Simulation summary

Compound; Symmetry; Functional; Result
IrNb9S20; P-1; r²SCAN+rVV10; ρλ along the worst axis 190 ×10⁻¹⁶ Ω m²
GdZnPO; R-3m; r²SCAN; "modulus of rigidity (G) 60.3 GPa; Young modulus 152 GPa; Poisson ratio (ν) 0.26; density ρ 6.65 g/cm3; inverse volume compressibility 106 GPa; A^U 0.07"
C26H20N2O8; P-1; r²SCAN+rVV10; "K/G 3.22; compressional wave velocity 3.75 km s⁻¹; transverse elastic wave velocity v_t 1.76 km s⁻¹; average elastic wave velocity v_m 1.98 km s⁻¹; characteristic Debye temperature Θ 281 K; κ_ph,min 0.92 W/(m K)"
CsPbInCl6; P312; r²SCAN + spin-orbit coupling; "energy separation of the spin-split valence bands 19 meV; conduction-band spin splitting Δ_c 0.00 meV"
Pd5Au4Al4; I4/m; r²SCAN; "real part ε_1 of the complex permittivity for 633 nm light -8.3; imaginary part of the dielectric function at 633 nm 14"
SO2Cl2 (sulfuryl chloride); Fdd2; r²SCAN+rVV10; density ρ 2.16 g/cm3
CaPtAl3; Pnma; r²SCAN; "nearest-neighbour bond length d(Pt–Al) 2.44 Å; nearest-neighbour bond length d(Ca–Pt) 3.13 Å"
YFeNi; Imma; r²SCAN; DOS at the Fermi level 0.73 per eV per atom
Y2ScAl; Imm2; r²SCAN; bulk modulus 55 GPa
IrI2Cl; C2/m; r²SCAN+rVV10 shifted to the HSE06 gap; "calculated absorption onset energy minus bandgap 0.44 eV; lowest photon energy with direct absorption coefficient α_dir ≥ 10 μm⁻¹ 2.97 eV; direct optical absorption coefficient α at λ = 589 nm 0.00 per μm; ideal solar cell efficiency η (thickness L = 0.5 μm, direct absorption) 8.5 %"
Ba2Zn4AlGe3; P-4m2; r²SCAN; "ħω_p (intraband, unscreened) 3.88 eV; smallest principal Drude plasma energy ħω_p 1.37 eV; lowest plasmon energy ħω_pl 12.32 eV; solar absorptance of an opaque sample 46 %; luminous transmittance of a 10 nm thick film 22 %; bandwidth of hyperbolic dispersion 0.00 eV"
Ti2RhCu; I4/mmm; r²SCAN; "plasma frequency 3.76 eV; RMS Fermi velocity 3.10 ×10⁵ m/s; ρλ 11.9 ×10⁻¹⁶ Ω m²; minimum plasma energy ħω_p 3.66 eV; max. plasma freq. 3.95 eV; resistivity scaling figure of merit ρλ for the best axis 11.0 ×10⁻¹⁶ Ω m²"
WFe2Pt3; P4/mmm; r²SCAN; ρλ along the worst axis 58.0 ×10⁻¹⁶ Ω m²
YTa2Fe9; R-3m; r²SCAN + spin-orbit coupling; "magnetic anisotropy energy density 4.19 MJ/m³; magnetocrystalline energy 0.48 meV per magnetic atom; μ₀H_K 8.2 T; κ (magnetic hardness) 1.78; theoretical (BH)_max 331 kJ/m³; spin magnetization μ₀M 1.29 T"
ZrNiAl; P-62m; r²SCAN; E_f -0.68 eV per atom
VFe3Ir12; P4/mmm; r²SCAN; "electric field gradient V_zz at V -0.17 ×10²¹ V/m²; V quadrupolar asymmetry parameter η_Q 0.14; unsigned quadrupole coupling constant (QCC) of V 0.213 MHz; V NQR frequency ν_NQR (highest line) 0.045 MHz"